Computed values

MgIBr in C2/m, No. 12 by r²SCAN+rVV10 -> nearest neighbours (Mg–Br) 2.67 Å, nearest neighbours (Mg–I) 2.90 Å
AlK3Te3 in P21/c, No. 14 by r²SCAN+rVV10 -> elastic constant (C11) 28.5 GPa, elastic constant (C12) 6.9 GPa, elastic constant (C13) 15.8 GPa, elastic constant (C22) 20.1 GPa, elastic constant (C23) 10.6 GPa, elastic constant (C33) 31.5 GPa
In2TaTi in P4/mmm, No. 123 by r2SCAN meta-GGA -> permittivity at 633 nm (ε1) 2.4, permittivity at 633 nm (ε2) 18
TlPmS2O8 in C2/m, No. 12 by r2SCAN meta-GGA -> electron density of states mass 0.90 m_e, effective density of conduction states at 300 K 2.1e+19 per cm³, distance to the next conduction band 0.10 eV, hole mass 3.5 m_e, hole density of states mass 5.5 m_e, effective density of valence states at 300 K 3.3e+20 per cm³
ScSi (scandium monosilicide) in Pnma, No. 62 by r2SCAN meta-GGA -> states at the Fermi level 0.45 per eV per atom
Pt3Pd4Mg2 in C2/m, No. 12 by r2SCAN meta-GGA -> interband ε2 (3 eV) 13, interband ε2 (5 eV) 5.3
Rb3NiO2 in P41212 by r2SCAN meta-GGA -> volume 24 Å³ per atom
TbFrTe2 in R-3m, No. 166 by r²SCAN+rVV10 (remark: 4f levels left out) -> theoretical band gap 1.5 eV
InIrBa in P21/c, No. 14 by r2SCAN meta-GGA -> interband ε2 (0.5 eV) 55, interband ε2 (0.75 eV) 33, interband ε2 (1 eV) 22, interband ε2 (1.25 eV) 17, interband ε2 (1.5 eV) 12, interband ε2 (2 eV) 11
PtBa8Si2O14 in C2/m, No. 12 by r2SCAN meta-GGA -> elastic constant (C44) 22.5 GPa, elastic constant (C55) 41.3 GPa, elastic constant (C66) 44.3 GPa, elastic constant (C15) 14.0 GPa, elastic constant (C25) 6.6 GPa, elastic constant (C35) 4.6 GPa
Ir4NbLa2Ge3 in P-4m2, No. 115 by r2SCAN meta-GGA -> mean Bader charge (La) 1.59 e, mean Bader charge (Nb) 1.19 e, mean Bader charge (Ir) -1.21 e, mean Bader charge (Ge) 0.15 e
Al3AgLa4 in P4/mmm, No. 123 by r2SCAN meta-GGA -> unscreened plasma energy of free electrons 2.89 eV, least unscreened plasma energy over polarisations 2.75 eV, lowest plasmon 11.73 eV, plasmonic quality −ε1/ε2 at 633 nm 0.33, sunlight absorbed by an opaque piece 39 %, daylight through a 10 nm film 21 %